Simulation summary

LAK on r2SCAN geometries gives an O atom (bonded to 2 In, 1 Ga and 1 Zn at 1.96 to 2.19 Å) in amorphous In-Ga-Zn-O (In:Ga:Zn = 3:2:1) (defect-free, melt-quenched sample 2) (remark: such values missed their lab check; a learned potential made the glass) a ¹⁷O quadrupole coupling constant (C_Q) of 1.86 MHz.